Fe7Pd3 (space group C2/m), transition: Curie / r2SCAN linear response / mean-field T_C from linear-response exchange parameters 2201 K / Weiss temperature from linear-response exchange parameters 2008 K / spin-wave bandwidth (linear response) 683 meV / spin-wave stiffness D from linear response 361 meV Å²